- Lu2MgS4 (Fd-3m): r2SCAN+rVV10 reaction energy for hydrolysis to H$_2$S -0.64 eV per H₂O
- orthorhombic Cs2 S4 Zn3 (C222, orthorhombic), anion: S: r2SCAN+rVV10 reaction energy for hydrolysis to H$_2$S 0.31 eV per H₂O
- rhombohedral Lu1 Na1 S2 (R$\bar{3}$m, rhombohedral), anion: S, start: crystal: r²SCAN reaction energy for hydrolysis to H$_2$S -0.33 eV per H₂O